First-principles data

Within HSE06@PBE, hexagonal ZnSe (+3% biaxial strain in the (0001) plane, other dimensions held) is found to have a calculated min. direct gap of 2.131 eV. When unstrained ZnSe (wurtzite, P63mc) is measured, the band gap is 2.8 eV (0 K, direct).